Computed values

VCrCo2Si2 (P-62m); DFT (r2SCAN); magnetic moment per atom 0.00 μB/atom
Y₂TiN₂ (yttrium titanium nitride) (C2, No. 5); DFT (r2SCAN); magnetic moment per atom 0.01 μB/atom